r2SCAN meta-GGA gives antisite N on the Al sublattice in wurtzite AlN (space group No. 186) (total magnetic moment 1 μB for q = +1 and 0 μB for q = 0) (remark: one vibration describes it poorly; such values missed their lab check) a Huang–Rhys factor in charge state +1, starting from the geometry of charge state 0 of 23, an energy of the effective phonon mode at charge +1, 1D configuration coordinate for the +1/0 transition of 59 meV, a Huang–Rhys factor in charge state 0, starting from the geometry of charge state +1 of 12 and an energy of the effective phonon mode at charge 0, 1D configuration coordinate for the +1/0 transition of 67 meV.
ωB97M-V//r2SCAN+rVV10 gives HfCl4 adsorbed on a full inhibitor layer of CF3COOH (bound by CF3COOH + NH2* → C2O2F3* + NH3; 3.4 per nm²) on amorphous Si3N4 with 4.3 NH2 and 4.3 NH per 100 Å² of surface (lateral cell area: 1.16 nm²) (remark: not checked against measurements; one patch of a glass that a learned potential made; the slab has a lower form) a non-dissociative adsorption energy (negative if bound) of -1.23 eV.
HSE06-D3(BJ) on r2SCAN+rVV10 geometries predicts that a stack of two oppositely oriented SnSe2 monolayers halfway between the AbC AcB and AbC BaC arrangements (+4% in-plane biaxial strain, sites labeled bottom to top, uppercase for anions and lowercase for cations) (remark: not checked against measurements; sensitive to the layer spacing, which this method didn't relax) has a stacking energy with respect to AbC AcB of 42.19 meV per unit cell.
r2SCAN+rVV10 gives Si(OEt)4 adsorbed on α-cristobalite SiO2(101) with 2.4 OSiMe3 and 2.4 OH per nm² (non-dissociative adsorption, θ = 0.61 nm⁻²) (remark: one of several forms of this termination) a minimum H-bond length, surface O-H···O (H···acceptor distance) of 1.82 Å, a largest change in carbon-oxygen bond length on adsorption of 0.021 Å and a largest change in silicon-oxygen bond length on adsorption of -0.010 Å.
HSE06 on r2SCAN geometries gives an O atom (bonded to 1 In, 2 Ga and 1 Zn; 2.79 Å from the defect) at an O vacancy holding one H (charge +1; as H on metal; the missing O was bonded to 2 Ga and 1 Zn; nearest metals Ga at 1.8 Å, Ga at 2.0 Å, Zn at 2.7 Å, Zn at 2.9 Å and Zn at 3.2 Å) in a-InGaZnO4 obtained at a quenching rate of 3 K ps⁻¹ (remark: such values missed their lab check; a learned potential made the glass) a ¹⁷O NMR quadrupolar coupling parameter C_Q of 2.39 MHz.
r2SCAN+rVV10 on r2SCAN geometries predicts that cleavage on the (100) plane of NaCl (space group Fm-3m) (cut between atomic planes 2.80 Å apart, with Na and Cl outermost on both sides) (remark: not checked against measurements) has a relaxed cleavage energy (sum over both faces, 1×1 cell) of 0.564 J m-2, an ideal work of separation W_sep to create two unrelaxed surfaces of 0.576 J m-2 and a critical stress σ_c for rigid cleavage, estimated at the r²SCAN peak-stress opening of 4.10 GPa.
PBEsol + Boltzmann transport with a constant relaxation time gives Ga8Rh3Y3 (space group No. 71) (relaxed using the r2SCAN functional, a the shortest axis and c the longest) (remark: the same calculation in r2SCAN missed its lab check on Hall coefficients for a constant mean free path; the mean Hall coefficient's sign depends on the scattering that is assumed) an ordinary R_H (B ∥ a, B → 0, 295 K) of -6.48 ×10⁻¹⁰ m³/C, an ordinary Hall coefficient for B ∥ b and ω_cτ ≪ 1 at 295 K (R_H < 0 for electrons) of -0.997 ×10⁻¹⁰ m³/C, a low-field ordinary R_H (295 K, H ∥ c) of 0.036 ×10⁻¹⁰ m³/C and a low-field ordinary Hall constant at 295 K, averaged over field directions (positive if hole-like) of -2.48 ×10⁻¹⁰ m³/C.
ωB97M-V/C-PCM//B3LYP-D4 gives Ti–N bond cleavage in Ti(OH)3-NHTi(OH)3 (a cluster model of an oxidized titanium nitride surface) by HF in aqueous solution (pathway with the entering group first bound to the metal, at 1 M etchant with 3 more explicit waters) (remark: this method missed its lab check; the change with temperature is unreliable; the metal has fewer neighbors than in many solids, so may react far more easily than its film; the metal may hold too few waters; ωB97M-V's barriers on metals are below measured ones; forms with a further bridge, which can be much lower, were left out) a log10 of the per-bond transition state theory rate in s⁻¹ at 80 °C in 1 M etchant of 11.1.
B2GP-PLYP-D3(BJ)//ωB97X-D3(BJ) gives the gas-phase ion-pair formation e⁻ + YCl2(SMe) → YCl(SMe)⁺ + Cl⁻ + e⁻ (remark: not checked against measurements) a thermodynamic threshold (T = 0 K) of 7.92 eV.
transition-state theory on r2SCAN+rVV10 predicts that the reaction P-O + HCl → P-Cl + H-O of one molecule with one P-O bond in phosphosilicate glass with one P to eight Si (modelled as Si32P4O74) (at one 1.58 Å bond picked for a low transition state, with the attacked P bonded to 4 O, and the leaving O to 1 P and 1 Si at an angle of 137° to the bond) (remark: not checked against measurements; the glass is a bond-switching model; other bonds change too; the highest of 2 saddles; no tunnelling or back reaction) has a log10 of the pre-exponential factor in s⁻¹ at 25 °C, including the zero-point contribution of 11.5, a lg k at 400 °C (rate constant k in s⁻¹, reactant molecule already beside the bond) of 1.0, a log10(r/s⁻¹) for the per-bond rate r at 400 °C and an equilibrium gas pressure of 1 bar of -4.9, a log10 of the pre-exponential factor in s⁻¹ at 400 °C, including the zero-point contribution of 11.9, a lg k at 900 °C (rate constant k in s⁻¹, reactant molecule already beside the bond) of 5.8 and a log10(r/s⁻¹) for the per-bond rate r at 900 °C and an equilibrium gas pressure of 1 bar of -0.6.
ωB97M-V//ωB97X-D3(BJ) predicts that the gas-phase oxidative addition CoCp(CO) + SiH2Cl2 → CoH(SiHCl2)Cp(CO) (remark: this method missed its lab check on transition metals' reaction enthalpies) has a 298 K reaction enthalpy of -91.0 kJ mol⁻¹, a ΔG_rxn (100 °C, 1 bar) of -17.7 kJ mol⁻¹, a ΔG_rxn (200 °C, 1 bar) of 2.6 kJ mol⁻¹, a ΔG_rxn (300 °C, 1 bar) of 22.8 kJ mol⁻¹ and a ΔG_rxn (400 °C, 1 bar) of 42.9 kJ mol⁻¹.
PBE0-D3(BJ)//ωB97X-D3(BJ) gives the GeS + S⁻ channel of DEA to gaseous GeS2 (remark: not checked against measurements) a thermodynamic threshold (T = 0 K) of 0.73 eV.
LAK on r2SCAN geometries predicts that an O atom (bonded to 2 In and 2 Zn; to 2 In and 1 Zn without the defect; 3.43 Å from the defect) at interstitial H (charge -1; as a hydroxyl; nearest metals Zn at 2.1 Å, In at 2.4 Å, Zn at 2.5 Å, Zn at 2.6 Å and Zn at 2.9 Å) in In-Ga-Zn oxide (amorphous, 5:1:6 metal atomic ratio) (remark: such values missed their lab check; a learned potential made the glass; the structure isn't a minimum in HSE06; it may ionize in a larger cell; metals trap two of the electrons, and in HSE06 such forms are almost never as stable as charge +1; includes a lasting rearrangement of the glass) has a ¹⁷O NMR quadrupolar coupling parameter C_Q of -1.73 MHz.
HSE06 hybrid DFT gives a substitutional H on an O site in amorphous indium gallium oxide (In/Ga = 1/5) (averaged over 9 sites with In1Ga2 surroundings) (remark: a learned potential made the glass; not checked against measurements) a lowest E_b, metal-bound H → OH, single hop, charge +1 of 1.36 eV.
r2SCAN meta-GGA predicts that the Σ7 (111) twist grain boundary in fcc Au (remark: not checked against measurements) has a W_sep (to plain, relaxed crystal faces) of 1.60 J m-2 and a bulk cleavage energy on the grain boundary planes of 1.76 J m-2.
r2SCAN+rVV10 predicts that polar orthorhombic (Pca21) Hf0.5Zr0.5O2 with Y on 6.25% of the cation sites and Ta on 6.25% of the cation sites (biaxially strained (0%) (001) film, one Hf14Zr14Y2Ta2O64 special quasi-random supercell, monodomain state, direction 1 the long axis and direction 3 the polar axis, with P measured from fluorite) (remark: not checked against measurements) has a stiffness tensor element c44 of 90 GPa, a stiffness tensor element c55 of 91 GPa and a stiffness tensor element c66 of 130 GPa.